DFT results

We ran HSE06 on Nb substituting for Ti in Zr5Ti2N7 in I4/mmm (10% Nb) and found that its electronic density of states near the Fermi level (within about 0.4 eV) is 0.316 states/eV per atom.
We ran AM05 on SnSi6CGe6 in P1, #1 and found that its electronic density of states near the Fermi level (within about 0.4 eV) is 0.080 states/eV per atom.
When rhodium substituting for iron in perovskite strontium ferrate(IV) (25% Rh substitution) is calculated with PBEsol, the electronic density of states near the Fermi level (within about 0.4 eV) is 0.375 states/eV per atom, the spin polarisation of the electronic states near the Fermi level is 16.34 %, the total magnetic moment per cell is 11.13 μB and the maximum local spin moment is 2.614 μB.
We ran LDA (VWN) on neutral antisite vanadium on the tantalum sublattice in TaVMn in Imma, #74 (36-site supercell) (remark: doubtful: the cells may be in different spin or electronic states, so their differences needn't come from the stated change) and found that its electronic density of states near the Fermi level (within about 0.4 eV) is 1.145 states/eV per atom.